Task: estimate the r2SCAN result for La2Ni9Zn in Cmmm.
Answer: mean Bader charge on lanthanum atoms 1.43 e, mean Bader charge on nickel atoms -0.32 e and mean Bader charge on zinc atoms 0.02 e

Q: What does r2SCAN give for B4Cr3Mo3 in Amm2?
A: The mean Bader charge on molybdenum atoms is 0.67 e, the mean Bader charge on chromium atoms is 0.67 e and the mean Bader charge on boron atoms is -1.00 e.

Task: estimate the r²SCAN+rVV10 result for Ag2CdSiTe3Se in Cm.
Answer: mean Bader charge on silver atoms 0.19 e, mean Bader charge on cadmium atoms 0.67 e, mean Bader charge on silicon atoms 1.22 e, mean Bader charge on tellurium atoms -0.45 e and mean Bader charge on selenium atoms -0.90 e

Task: estimate the r²SCAN+rVV10 result for wurtzite InAs in P63mc.
Answer: mean Bader charge on indium atoms 0.85 e and mean Bader charge on arsenic atoms -0.85 e

Q: What does r²SCAN+rVV10 give for C7H9NOS in P2_1/c?
A: The mean Bader charge on carbon atoms is -0.05 e, the mean Bader charge on hydrogen atoms is 0.14 e, the mean Bader charge on oxygen atoms is -1.35 e, the mean Bader charge on nitrogen atoms is -1.40 e and the mean Bader charge on sulfur atoms is 1.82 e.

Task: estimate the r2SCAN result for YRhSb in Pnma.
Answer: mean Bader charge on yttrium atoms 1.70 e, mean Bader charge on rhodium atoms -1.17 e and mean Bader charge on antimony atoms -0.53 e

Q: What does r2SCAN give for Pd2TiIn in P4/mmm?
A: The mean Bader charge on palladium atoms is -0.97 e, the mean Bader charge on titanium atoms is 1.54 e and the mean Bader charge on indium atoms is 0.39 e.

Q: What does r2SCAN give for BiGePd5 in P4/mmm?
A: The mean Bader charge on palladium atoms is -0.23 e, the mean Bader charge on germanium atoms is 0.52 e and the mean Bader charge on bismuth atoms is 0.61 e.

Task: estimate the r2SCAN result for Al7La3Mg2 in R-3m.
Answer: mean Bader charge on lanthanum atoms 1.11 e, mean Bader charge on magnesium atoms 1.40 e and mean Bader charge on aluminum atoms -0.88 e

Q: What does r2SCAN give for Ba2CuGa7 in P4mm?
A: The mean Bader charge on barium atoms is 1.20 e, the mean Bader charge on copper atoms is -0.45 e and the mean Bader charge on gallium atoms is -0.28 e.

Task: estimate the r²SCAN+rVV10 result for Bi3PuS8Tl3 in R-3m.
Answer: mean Bader charge on thallium atoms 0.63 e, mean Bader charge on bismuth atoms 1.36 e, mean Bader charge on plutonium atoms 1.93 e and mean Bader charge on sulfur atoms -0.99 e

Q: What does r²SCAN+rVV10 give for PdS2Se4Ta2 in C2/m?
A: The mean Bader charge on palladium atoms is 0.20 e, the mean Bader charge on tantalum atoms is 1.90 e, the mean Bader charge on selenium atoms is -0.63 e and the mean Bader charge on sulfur atoms is -0.75 e.

Q: What does r²SCAN+rVV10 give for AuCl3Rb4 in Cmmm?
A: The mean Bader charge on rubidium atoms is 0.84 e, the mean Bader charge on gold atoms is -0.78 e and the mean Bader charge on chlorine atoms is -0.85 e.

Task: estimate the r²SCAN+rVV10 result for Sn2Te3 in Pnma.
Answer: mean Bader charge on tin atoms 0.67 e and mean Bader charge on tellurium atoms -0.45 e

Task: estimate the r2SCAN result for Fe2SiTi in Fm-3m.
Answer: mean Bader charge on iron atoms -0.57 e, mean Bader charge on titanium atoms 1.35 e and mean Bader charge on silicon atoms -0.21 e

Task: estimate the r2SCAN result for Ga2NiZr in Cmcm.
Answer: mean Bader charge on zirconium atoms 1.50 e, mean Bader charge on nickel atoms -0.83 e and mean Bader charge on gallium atoms -0.34 e

Q: What does r²SCAN+U give for ordered NpBr0.5Cl2.5 in Pm?
A: The mean Bader charge on neptunium atoms is 2.11 e, the mean Bader charge on bromine atoms is -0.65 e and the mean Bader charge on chlorine atoms is -0.71 e.

Q: What does r2SCAN give for Ge3NiSc in Cmmm?
A: The mean Bader charge on scandium atoms is 1.58 e, the mean Bader charge on nickel atoms is -0.60 e and the mean Bader charge on germanium atoms is -0.33 e.

Q: What does r2SCAN give for double perovskite MoO6Sr2Zn in I4/m?
A: The mean Bader charge on strontium atoms is 1.65 e, the mean Bader charge on zinc atoms is 1.40 e, the mean Bader charge on molybdenum atoms is 2.85 e and the mean Bader charge on oxygen atoms is -1.26 e.

Task: estimate the r2SCAN result for BiCHf2 in P6_3/mmc.
Answer: mean Bader charge on hafnium atoms 1.64 e, mean Bader charge on carbon atoms -2.32 e and mean Bader charge on bismuth atoms -0.97 e

Q: What does r²SCAN+U give for BaLu2CuO5 in Pnma?
A: The mean Bader charge on barium atoms is 1.54 e, the mean Bader charge on lutetium atoms is 2.17 e, the mean Bader charge on copper atoms is 1.07 e and the mean Bader charge on oxygen atoms is -1.39 e.

Task: estimate the r2SCAN result for Ba3Mg4Si4 in Immm.
Answer: mean Bader charge on barium atoms 1.12 e, mean Bader charge on magnesium atoms 1.44 e and mean Bader charge on silicon atoms -2.28 e

Task: estimate the r2SCAN result for La2RhZn16 in R3m.
Answer: mean Bader charge on lanthanum atoms 1.41 e, mean Bader charge on rhodium atoms -0.79 e and mean Bader charge on zinc atoms -0.13 e

Task: estimate the r2SCAN result for Al3LaNi2 in Cmcm.
Answer: mean Bader charge on lanthanum atoms 1.25 e, mean Bader charge on nickel atoms -2.30 e and mean Bader charge on aluminum atoms 1.12 e